non-crystalline In–Ga–Zn oxide with [In]:[Ga]:[Zn] = 2:1:1, O atom (neighbours Zn at 1.97 Å (which has 4 O), In at 2.09 Å (5 O), In at 2.16 Å (4 O), In at 2.39 Å (6 O); 3.8 Å from the defect) at an O vacancy (charge +1; the missing O was bonded to 2 In, 1 Ga and 1 Zn; nearest metals Ga at 2.2 Å, Zn at 2.2 Å, In at 2.4 Å, In at 2.7 Å and In at 3.2 Å) / r2SCAN (remark: a learned potential made the glass; this form is never the stable one in HSE06) / integrated s spin density within the atom's PAW sphere 0.011 electrons / p-orbital spin population in the atom's PAW sphere 0.107 electrons